Calculated properties

Q: What does HSE06 at r2SCAN's lattice give for Y-site Al paired with Y-site Zr in cubic Y2O3 in Ia-3 (defect charge +1, C1 point symmetry) (remark: the structure may be metastable in r2SCAN)?
A: The ⟨d(Al–O)⟩ over 3 O neighbors of the defect Al is 1.831 Å.

Task: estimate the DFT-r2SCAN result for La-site Al paired with the O vacancy in hexagonal La2O3 (-1 charge state, O site with coordination number 4, point group C1, pseudo-Cs).
Answer: ⟨d(Al–O)⟩ over 3 O neighbors of the defect Al 1.847 Å and net μ_spin 1 μB